compound & symmetry & case & method & result \\
\hline
HfN4Nb2Zr & Pmc2_1, #26 & superlattice with 2/2 periodicity & DFT-PBE & mean nearest-neighbour (NN) distance of hafnium for a coordination number of 6 2.269 Å \\
HfSnGeSiO8 & Cmmm & 2 + 2 superlattice & DFT-r2SCAN & mean nearest-neighbour (NN) distance of hafnium for a coordination number of 6 2.050 Å \\
HfZrS2SeTe & Cm & 1 + 1 superlattice & r2SCAN+D3(BJ) & mean nearest-neighbour (NN) distance of hafnium for a coordination number of 6 2.585 Å; mean nearest-neighbour (NN) distance of zirconium for a coordination number of 6 2.747 Å \\
HfN4TiZr2 & P2/m, #10 & superlattice with 2/2 periodicity & DFT-PBE & mean nearest-neighbour (NN) distance of hafnium for a coordination number of 6 2.253 Å; mean nearest-neighbour (NN) distance of titanium for a coordination number of 6 2.219 Å \\